{"compound": "OH-covered wurtzite ZnO(0001) with 5.6 bridging OH groups per nm²", "system": "reaction O-H* + SnBr4 → O-SnBr3* + HBr (first ligand exchange), 1.08 nm² supercell", "method": "r2SCAN+rVV10", "remark": "the polar slab has an unscreened field; the saddle covers only a later part of the step; the saddle may be that of another motion", "zero-point correction to the activation barrier (from the adsorbed state) [eV]": -0.16, "zero-point correction to the transition-state energy (relative to the separated reactants) [eV]": -0.11}
{"compound": "slab of Si(110) whose top-layer atoms are each capped with one H", "system": "etch step (*Si)(*SiH)2SiH + HBr(g) → (*Si)(*SiH)2SiBr + H2(g) (HBr replacing H), cell area 1.25 nm²", "method": "RPBE//r2SCAN+rVV10", "remark": "not checked against measurements; includes a rearrangement after desorption", "desorption energy of the gaseous product [eV]": -0.98}
{"compound": "RhAl", "space_group": "No. 221", "system": "free-standing 0.63 nm thick (110) film, thickness: 3 atomic layers, adsorbate: H (ordered, top side only), coverage: 8 atoms/nm²", "method": "DFT (r2SCAN)", "height of H above the film's highest atom [Å]": 1.01, "shortest distance from adsorbed H to Rh [Å]": 1.84, "shortest distance from adsorbed H to Al [Å]": 2.03}
{"compound": "a-In–Ga–Zn–O with cation ratio In:Ga:Zn = 1:3:2", "system": "O atom (neighbours Ga at 1.85 Å (which has 4 O), Ga at 1.89 Å (4 O), Zn at 1.98 Å (4 O)), quenched, defect-free, sample ID 1", "method": "r2SCAN ΔSCF", "remark": "not checked against measurements; a learned potential made the glass", "core-level O 1s binding-energy shift (relative to its element's mean in the defect-free film) [eV]": 0.11}
{"compound": "GaP", "system": "S_P center", "method": "DFT (r2SCAN)", "Bader charge of the S atom (defect charge +1) [e]": -0.95, "Bader charge of the S atom (defect charge 0) [e]": -0.95}
{"compound": "nitrided SiO2/4H-SiC (polar faces)", "system": "C atom (bonded to 4 Si at 1.85 to 2.00 Å; 2.0 Å from the defect's centre; 1.3 Å into the 4H-SiC from the interface at the Si face (0001) of 4H-SiC) at a Si dangling bond (backed by three C) (charge -1; 0.5 Å into the 4H-SiC from the interface at the Si face (0001) of 4H-SiC) in a stack", "method": "PBEsol ΔSCF on HSE06 geometries", "remark": "atoms' shifts narrowly missed their lab check; one small model of the interface", "core-level C 1s binding-energy shift (relative to the same atom without the defect) [eV]": -0.89, "initial-state part of the C 1s shift (relative to the same atom without the defect) [eV]": -0.78, "final-state (screening) part of the C 1s shift (relative to the same atom without the defect) [eV]": -0.11}
{"compound": "reaction Ir(EtCp)(cod)* → Ir(cod)* + (EtCp)* on Ir(111)", "system": "cod: 1,5-cyclooctadiene", "method": "harmonic transition-state theory on RPBE//rev-vdW-DF2", "remark": "the saddle is mainly another motion than the bond's breaking; the reactant is unbound in this method, so this means little", "log10 of the forward rate constant in s⁻¹ (200 °C)": -0.3, "log10 of the forward rate constant in s⁻¹ (300 °C)": 2.1, "log10 of the forward rate constant in s⁻¹ (400 °C)": 3.8}
{"compound": "gaseous RhBr3⁻", "system": "quartet, anion of: rhodium tribromide", "method": "PBE0-D3(BJ)//ωB97X-D3(BJ)", "remark": "a ground state's spin is unsure", "electronic energy of the doublet relative to the quartet [eV]": 0.15}